{"formula": "Pd₂Fe₃ intermetallic", "sg": "I4/mmm", "xc": "EAM (force field)", "isotropic shear modulus μ (Hill approximation) [GPa]": 47.82, "Hill-averaged Young's modulus [GPa]": 131.3, "elastic stiffness coefficient c11 [GPa]": 210.4, "elastic stiffness coefficient c12 [GPa]": 153.7, "elastic stiffness coefficient c13 [GPa]": 164.9, "elastic stiffness coefficient c33 [GPa]": 175.2}
{"formula": "SnPbSSe", "sg": "P2₁/m", "xc": "PBEsol", "total energy with respect to the P2/m-ordered phase [meV atom⁻¹]": -10.42}